Computed values

## AgPuF₅ [No. 15]
r2SCAN+U results
average Bader charge of Ag: 0.83 e
average Bader charge of Pu: 2.76 e
average Bader charge of F: -0.72 e

## La$_{4}$IrTeS$_{2}$ [P2/m, monoclinic]
r2SCAN+rVV10 results
density of states at the Fermi energy: 0.63 per eV per atom

## Ag$_{6}$(AsF$_{6}$)F$_{6}$ [R$\bar{3}$, rhombohedral]
DFT-r2SCAN results
EFG tensor eigenvalue V$_{zz}$ for Ag: -6.10 ×10²¹ V/m²
electric field gradient asymmetry η at the silver nucleus: 0.66
EFG tensor eigenvalue V$_{zz}$ for As: 0.11 ×10²¹ V/m²
electric field gradient asymmetry η at the arsenic nucleus: 0.00
size of the As NMR quadrupolar coupling C$_{Q}$: 0.801 MHz
maximum arsenic nuclear quadrupole resonance (NQR) frequency: 0.400 MHz

## CaMgCu$_{2}$Ga$_{2}$ [P$\bar{3}$m1, trigonal]
DFT-r2SCAN results
occupation n_3d per Cu atom: 9.7
centre of gravity of the occupied Cu 3d states with respect to the Fermi energy: -3.39 eV
occupation n_4s per Ga atom: 1.5
centre of gravity of the occupied Ga 4s states with respect to the Fermi energy: -6.41 eV
occupation n_4p per Ga atom: 3.1
centre of gravity of the occupied Ga 4p states with respect to the Fermi energy: -2.51 eV

## Zr2VRu5B2 [P4/mbm]
DFT-r2SCAN results
ħω_p: 2.74 eV
rms band velocity at the Fermi level: 3.56 ×10⁵ m/s
λ × ρ$_{0}$: 25.0 ×10⁻¹⁶ Ω m²
minimum plasma frequency: 2.70 eV
largest principal plasma frequency: 2.81 eV
product of bulk resistivity and mean free path (ρ$_{0λ}$) along the optimal axis: 22.7 ×10⁻¹⁶ Ω m²

## Sr$_{3}$RhIn$_{3}$Sn$_{2}$ [P$\bar{6}$2m, hexagonal]
DFT-r2SCAN results
real part of the dielectric function at 633 nm: -2.1
imaginary relative permittivity (2nk) at 633 nm: 20

## LaIrGaN [P4/nmm]
DFT-r2SCAN results
width of the hyperbolic region: 0.52 eV
mean imaginary part of the interband dielectric function from 800 to 2500 nm: 24

## Y$_{4}$CuSe$_{2}$S [P2/m, monoclinic]
DFT-r2SCAN results
rigidity modulus: 39.9 GPa
Young's modulus E: 102 GPa
Poisson's coefficient ν: 0.28
theoretical density: 5.45 g/cm3
B: 76.8 GPa
universal anisotropy factor A$_{U}$: 1.0

## CuIn$_{3}$Sn [C2/m, monoclinic]
DFT-r2SCAN results
density of states at the Fermi energy: 0.36 per eV per atom

## C7H14O2Cl2 [P1]
r2SCAN+rVV10 results
C45: -1.6 GPa
C46: -2.1 GPa
C56: 1.3 GPa

## Ca$_{5}$Mg$_{2}$Zn [Pbam, orthorhombic]
DFT-r2SCAN results
size of the Zn NMR quadrupolar coupling C$_{Q}$: 9.16 MHz
maximum zinc nuclear quadrupole resonance (NQR) frequency: 2.75 MHz

## Sr$_{7}$CaMn$_{3}$Ti$_{5}$O$_{24}$ [Cm, monoclinic]
DFT-HSE06 results
calculated E$_{g}$: 2.05 eV